Calculated properties

[r2SCAN+rVV10] Mg(HSeO3)2·4H2O (C2/c): formation energy = -1.21 eV/atom
[DFT-r2SCAN] NbPt14Zn (P4/mmm): mean interband ε2 from 800 to 2500 nm = 68
[DFT-HSE06] ordered LaSb0.5As0.5 (R-3m): computed band gap with spin-orbit coupling = 0.00 eV
[DFT-HSE06] ordered Mg0.875Cd0.0625Zn0.0625O (P4/mmm): computed band gap = 4.56 eV
[DFT-r2SCAN] LaBi6O4(PO4)4 (P-1): shear modulus = 39.8 GPa, Young's modulus = 101 GPa, Poisson ratio = 0.26, density = 7.06 g/cm³, hydrostatic bulk modulus = 70.0 GPa, universal anisotropy index = 0.53
[r2SCAN+U+rVV10] ordered VI1.5Br0.5 (C2/m): Neel temperature = 20 K, mean field temperature = 50 K, Curie Weiss temperature = -33 K, magnon bandwidth = 12 meV, fastest magnon speed = 3.1 km/s
[DFT-r2SCAN] Ca3Pt3Ga8 (Immm): states at Fermi level with spin-orbit coupling = 0.31 per eV per atom
[DFT-r2SCAN] SrIr2CuGa4 (R-3m): states at the Fermi level = 0.50 per eV per atom
[DFT-r2SCAN] YCoC (P4/mmm): permittivity at 633 nm (ε1) = -0.18, permittivity at 633 nm (ε2) = 16
[DFT-r2SCAN] Ca2AlGe2 (P4/mbm): states at the Fermi level per eV per atom of its element (Ca 3d) = 0.41, states at the Fermi level per eV per atom of its element (Al 3p) = 0.28, states at the Fermi level per eV per atom of its element (Ge 4s) = 0.029, states at the Fermi level per eV per atom of its element (Ge 4p) = 0.34
[r2SCAN+rVV10] ZrSe2S (P2_1/m): quadrupole coupling size (S) = 34.7 MHz, highest NQR line (S) = 17.4 MHz
[DFT-HSE06] C20H14O2 (P-1): computed least direct gap = 3.60 eV, computed band gap with spin-orbit coupling = 3.58 eV
[DFT-r2SCAN] Ni3Rh4Si (I4/mmm): nearest neighbours (Ni–Rh) = 2.49 Å, nearest neighbours (Rh–Si) = 2.49 Å
[r2SCAN+rVV10] Ba8AsN4 (C2/m): plasma frequency = 0.90 eV, rms Fermi velocity = 2.48 ×10⁵ m/s, resistivity times mean free path = 170 ×10⁻¹⁶ Ω m², lowest plasma frequency = 0.49 eV, highest plasma frequency = 1.13 eV, resistivity times mean free path along best axis = 102 ×10⁻¹⁶ Ω m²
[DFT-r2SCAN] ordered Mg2PtGa0.5Al0.5 (P-6m2): states at the Fermi level = 0.27 per eV per atom
[DFT-r2SCAN] Ta6W5Cr (Immm): formation energy = -0.06 eV/atom
[DFT-r2SCAN] LaIrGa5 (P4/mmm): formation energy = -0.58 eV/atom
[DFT-r2SCAN] Sr8MgPd2 (C2/m): states at the Fermi level per eV per atom of its element (Sr 4d) = 0.87, states at the Fermi level per eV per atom of its element (Pd 4d) = 0.096
[r2SCAN+rVV10 shifted to the HSE06 gap] RbYZnS3 (Cmcm): refractive index at 589 nm (along a) = 2.28, refractive index at 589 nm (along b) = 2.16, refractive index at 589 nm (along c) = 2.28
[r2SCAN+U] RbMg4Mn6O15 (Im-3m): interband ε2 (3 eV) = 2.3, interband ε2 (5 eV) = 7.1
[r2SCAN+rVV10] C7H6ClNO (P2_1/c): formation energy = -0.07 eV/atom
[DFT-r2SCAN] Fe5Ga (C2/m): nearest neighbours (Fe–Fe) = 2.43 Å, nearest neighbours (Fe–Ga) = 2.51 Å
[r2SCAN+rVV10] NaTl2NpTe4 (P2/m): sizes of spin moments (with spin-orbit coupling, Np) = 3.38 μB
[DFT-r2SCAN] Ca2Fe2Ni15 (R-3m): mean Bader basin volume (Ca) = 12.2 Å³, mean Bader basin volume (Fe) = 11.2 Å³, mean Bader basin volume (Ni) = 12.7 Å³
[r2SCAN+rVV10] NbVSe4 (P2/m): elastic constant (C44) = 8.4 GPa, elastic constant (C55) = 6.6 GPa, elastic constant (C66) = 45.6 GPa, elastic constant (C15) = 1.1 GPa, elastic constant (C25) = 1.2 GPa, elastic constant (C35) = 0.5 GPa
[DFT-r2SCAN] BaZn3 (P6_3/mmc): nearest neighbours (Zn–Zn) = 2.62 Å, nearest neighbours (Ba–Zn) = 3.50 Å
[DFT-r2SCAN] Ca3Mg2Ni7 (R-3m): permittivity at 633 nm (ε1) = -6.8, permittivity at 633 nm (ε2) = 16
[r2SCAN+rVV10] CsCu2Br2Cl (Cmcm): volume = 26.8 Å³/atom
[DFT-r2SCAN] Ag3F4 (P6_3/m): magnetisation = 0.11 T, spin polarisation at Fermi level = -97 %
[r2SCAN+U] FeF2 (ferrous fluoride) (C2/m): nearest neighbours (Fe–F) = 1.99 Å
[DFT-r2SCAN] Nb2BN (Cmcm) (remark: metallic, and in good metals electrons carry most of the heat): electronic thermal conductivity by Wiedemann Franz at 300 K = 31 W/(m K), bulk over shear modulus = 1.60, longitudinal sound speed = 8.33 km/s, transverse sound speed = 4.87 km/s, mean sound speed = 5.40 km/s, Debye temperature = 721 K, minimum lattice thermal conductivity = 2.0 W/(m K)
[r2SCAN with spin–orbit coupling] C15H18N2 (P-1): valence spin splitting = 0.00 meV, valence spin splitting coefficient α = 0.00 eV Å, conduction spin splitting = 0.00 meV, conduction spin splitting coefficient α = 0.00 eV Å